DFT results

Compound & Case & Theory & Remark & Result \\
\hline
a-HfO2 with an OH site density of 6.7 sites/nm² & reaction SiMe2(C2H4CF3)(NMe2) → SiMe2(C2H4CF3)* + NMe2* (SiMe2(C2H4CF3)(NMe2) = (dimethylamino)dimethyl(3,3,3-trifluoropropyl)silane), 1.19 nm² cell & ωB97M-V//r2SCAN+rVV10 & r2SCAN+rVV10 missed its lab check on barriers; one patch of a glass that a learned potential made; other bonds change too; the saddle covers only part of the step & activation barrier from the adsorbed state 0.90 eV; apparent barrier (transition state vs. separated reactants) -0.61 eV \\
NH-covered TiN(111) with one group on every site that the next nitrogen layer would occupy & reaction N-H* + MoF6 → N-MoF5* + HF, 0.93 nm² cell & r2SCAN+rVV10 & this method missed its lab check on barriers & apparent barrier (transition state vs. separated reactants) -0.45 eV \\